Calculated properties

We ran r2SCAN+rVV10 on the reaction Ge-Se + HBr → Ge-Br + H-Se of one molecule with one Ge-Se bond in non-crystalline GeSe2 (product of attack on Ge with 4 Se ligands, at one bond of length 2.39 Å selected for a low TS, leaving Se attached to 2 Ge at 103° relative to the bond) (remark: a learned potential made the glass) and found that its Bader charge of the attacked Ge is 1.05 e, its Bader charge of the leaving Se is -0.20 e, its Bader charge of the molecule's Br is -0.42 e and its Bader charge of the transferred H is -0.04 e.
We ran r2SCAN+rVV10 on the reaction Ge-S + H2 → Ge-H + H-S of one molecule with one Ge-S bond in non-crystalline GeS2 (at one typical 2.26 Å bond of the attacked GeS4 unit, leaving S shared by 2 Ge with a bond angle of 83°, product-state values) (remark: a learned potential made the glass) and found that its Bader charge of the attacked Ge is 1.35 e, its Bader charge of the leaving S is -0.33 e, its Bader charge of the molecule's attacking H is -0.28 e and its Bader charge of the transferred H is 0.00 e.
When the reaction Ge-Se + HCl → Ge-Cl + H-Se of one molecule with one Ge-Se bond in amorphous GeSe (at one 2.55 Å bond picked for a low transition state, with the attacked Ge bonded to 2 Se, and the leaving Se to 2 Ge at an angle of 107° to the bond, with the molecule beside it, before it reacts) is calculated with r2SCAN+rVV10 (remark: a learned potential made the glass), the Bader charge of the attacked Ge is 0.73 e, the Bader charge of the leaving Se is -0.63 e, the Bader charge of the molecule's Cl is -0.46 e and the Bader charge of the transferred H is 0.31 e.